{"formula": "IrBa2H5", "sg": "Pmn2_1, No. 31", "xc": "r2SCAN+rVV10", "ΔH_f [eV/atom]": -0.7}
{"formula": "BiCuBaAs", "sg": "I4/mmm, No. 139", "xc": "r2SCAN+rVV10", "ΔH_f [eV/atom]": -0.7}
{"formula": "Ta10HfO25", "sg": "P-4m2, No. 115", "xc": "DFT-r2SCAN", "ΔH_f [eV/atom]": -3.0}
{"formula": "Al4LaLi2", "sg": "R-3m, No. 166", "xc": "DFT-PBEsol", "ΔH_f [eV/atom]": -0.3}
{"formula": "InLuRb2F6", "sg": "R-3, No. 148", "xc": "r2SCAN+rVV10", "ΔH_f [eV/atom]": -3.3}
{"formula": "GaRbSi2O6", "sg": "C222_1, No. 20", "xc": "DFT-r2SCAN", "ΔH_f [eV/atom]": -2.7}
{"formula": "Zn3Au3Cs2", "sg": "P3m1, No. 156", "xc": "DFT-r2SCAN", "ΔH_f [eV/atom]": -0.3}
{"formula": "Cu2LuSi2", "sg": "I4/mmm, No. 139", "xc": "r2SCAN+rVV10", "ΔH_f [eV/atom]": -0.6}
{"formula": "AlCsGe2Te6", "sg": "P1, No. 1", "xc": "DFT-PBE", "ΔH_f [eV/atom]": -0.4}
{"formula": "AlGaSr", "sg": "P-6m2, No. 187", "xc": "DFT-r2SCAN", "ΔH_f [eV/atom]": -0.5}
{"formula": "As2Se3", "sg": "R-3m, No. 166", "xc": "r2SCAN+rVV10", "ΔH_f [eV/atom]": -0.1, "measured": "As2Se3 (phase not stated): formation enthalpy -102.6 kJ/mol"}
{"formula": "RhAsS", "sg": "Pca2_1, No. 29", "xc": "r2SCAN+rVV10", "ΔH_f [eV/atom]": -0.8}